With rev-vdW-DF2, we obtain for SiBr4* → SiBr3* + Br* on the Si-terminated C54-TiSi2(111) surface (remark: not checked against measurements) a ΔEr (each adsorbed species calculated separately) of -1.08 eV.
Calculations on a Zn atom (bonded to 4 O; 2.51 Å from the defect) at interstitial H (charge -1; as a hydroxyl; nearest metals Ga at 2.4 Å, Zn at 2.5 Å, Zn at 2.6 Å, In at 2.7 Å and In at 2.8 Å) in non-crystalline InGaZnO4 formed by cooling at 3 kelvin per picosecond with r²SCAN (remark: such values missed their lab check; a learned potential made the glass; metals trap two of the electrons, and in HSE06 such forms are almost never as stable as charge +1; includes a lasting rearrangement of the glass) yield a C_Q(⁶⁷Zn) of 18.6 MHz and a η (EFG) of 0.74.
Calculations on a hydrogen–hydrogen defect pair (H_i–H_i) in monoclinic HfO2 (charge +1, spin 1/2, about C1 symmetry, nucleus: H with 1 O at 0.98 Å and 1 Hf at 2.37 Å, part of the defect, 3.11 Å from the atom with the most spin) with HSE (remark: this charge is never the stable one) yield a smallest-magnitude principal value of the ¹H hyperfine tensor of -0.71 MHz, a ¹H A-tensor principal component of second-largest magnitude of -0.89 MHz and a ¹H principal hyperfine coupling constant (largest in magnitude) of 2.82 MHz.
Calculations on cyclo[C(CHCH)CHCHCHCH]* on Ru(0001) with rev-vdW-DF2 (remark: this method missed its lab check) yield an E_f (vs. CH4(g), H2(g)) of 5.17 eV.
With unimolecular rate theory on ωB97M-V//PBE0-D3(BJ), we obtain for gaseous CoI2 (at 10 Pa with 100 Pa N2 as the bath gas) (remark: this method missed its lab check on main-group rates; unsure, as CCSD(T) disagrees; spin-orbit coupling is treated only roughly) a lg(k_upper / s⁻¹) at 100 °C, one-step unimolecular decomposition, sum over channels of -25.2, a lg(k_upper / s⁻¹) at 200 °C, one-step unimolecular decomposition, sum over channels of -17.7, a lg(k_upper / s⁻¹) at 300 °C, one-step unimolecular decomposition, sum over channels of -12.9 and a lg(k_upper / s⁻¹) at 400 °C, one-step unimolecular decomposition, sum over channels of -9.5.
With scalar-relativistic Hartree-Fock, we obtain for a neutral Ru atom interacting with a neutral Cs atom in vacuum (lowest state identified, atoms colliding head-on, vs. initial relative kinetic energy) (remark: not checked against measurements) a r_min at 3000 eV of 0.519 angstrom.
With ωB97M-V//ωB97X-D3(BJ), we obtain for gaseous IrF6⁻ (triplet, anion of: iridium hexafluoride) (remark: the singlet is spin-contaminated, so the true gap is probably about twice this) an electronic energy of the singlet state with respect to the triplet state of 0.30 eV.
With RPBE, we obtain for interstitial N at the Σ3 (112)[1-10] symmetric tilt grain boundary in CsCl-type RhAl (one solute atom per 0.87 nm²) (remark: not checked against measurements) a ΔW_sep per solute atom (Rice-Wang), solute at the most stable site of either fracture surface, negative for embrittlement of -0.65 eV.